DFT results

| Formula | Functional | Remark | Adsorption energy from the isolated gas-phase atom, surface-incorporated or rearranged configuration [eV] |
|---|---|---|---|
| single Mo adatom on Al(111) with 0.25 ML Ge substituted into the top layer | r2SCAN+rVV10 | this method missed its lab check on metal adatoms; functionals disagree on its spin; the added element's arrangement is assumed; one such structure, met by chance | -5.815 |